Computed values

We ran ωB97X-D3(BJ) on gaseous As(SiH3)3 (name: tris(silyl)arsine) and found that its vibrational zero-point energy is 2.118 eV.